compound, symmetry, theory, result
NaPu2F7, "R-3m, no. 166", r2SCAN+U, mean Bader charge (Na) 0.92 e; mean Bader charge (Pu) 2.34 e; mean Bader charge (F) -0.80 e
CoGaO3, "R-3, no. 148", r2SCAN+U, mean Bader charge (Co) 1.53 e; mean Bader charge (Ga) 1.99 e; mean Bader charge (O) -1.17 e
Ba5In3, "P4/ncc, no. 130", r2SCAN, mean Bader charge (Ba) 1.03 e; mean Bader charge (In) -1.71 e
RbSrHgBr5, "C2/c, no. 15", r2SCAN+rVV10, mean Bader charge (Rb) 0.87 e; mean Bader charge (Sr) 1.59 e; mean Bader charge (Hg) 0.72 e; mean Bader charge (Br) -0.64 e
TlCr3O8, "C2/m, no. 12", r2SCAN+U, mean Bader charge (Tl) 0.92 e; mean Bader charge (Cr) 2.14 e; mean Bader charge (O) -0.92 e
CaMg3Ag4, "P4/mmm, no. 123", r2SCAN, mean Bader charge (Ca) 1.35 e; mean Bader charge (Mg) 1.50 e; mean Bader charge (Ag) -1.46 e
C11H10N2O, Cc, r2SCAN+rVV10, mean Bader charge (C) 0.18 e; mean Bader charge (H) 0.07 e; mean Bader charge (O) -1.24 e; mean Bader charge (N) -0.71 e
W4Mo5, "I4/mmm, no. 139", r2SCAN, mean Bader charge (W) -0.08 e; mean Bader charge (Mo) 0.07 e
C6H12Cl2MnN4O2, "P2_1/c, no. 14", r2SCAN+rVV10, mean Bader charge (Mn) 1.52 e; mean Bader charge (C) 0.62 e; mean Bader charge (O) -1.26 e; mean Bader charge (N) -1.34 e; mean Bader charge (H) 0.35 e; mean Bader charge (Cl) -0.76 e
K2BaSrI6, "R3, no. 146", r2SCAN+rVV10, mean Bader charge (K) 0.84 e; mean Bader charge (Ba) 1.52 e; mean Bader charge (Sr) 1.56 e; mean Bader charge (I) -0.79 e
BaLa2F8, P4/mmm, r2SCAN, mean Bader charge (Ba) 1.75 e; mean Bader charge (La) 2.38 e; mean Bader charge (F) -0.81 e
La2Pd4AgAs3, "P-4m2, no. 115", r2SCAN, mean Bader charge (La) 1.66 e; mean Bader charge (Pd) -0.45 e; mean Bader charge (Ag) -0.09 e; mean Bader charge (As) -0.47 e
BaSn2As2, R-3m, r2SCAN+rVV10, mean Bader charge (Ba) 1.28 e; mean Bader charge (Sn) 0.51 e; mean Bader charge (As) -1.15 e
Ir2Zn3Ga, "C2/c, no. 15", r2SCAN, mean Bader charge (Ir) -0.99 e; mean Bader charge (Zn) 0.45 e; mean Bader charge (Ga) 0.62 e
KZnBi, "P6_3/mmc, no. 194", r2SCAN+rVV10, mean Bader charge (K) 0.77 e; mean Bader charge (Zn) 0.11 e; mean Bader charge (Bi) -0.88 e
V2SiO5, "Fddd, no. 70", r2SCAN+U, mean Bader charge (V) 1.99 e; mean Bader charge (Si) 3.33 e; mean Bader charge (O) -1.46 e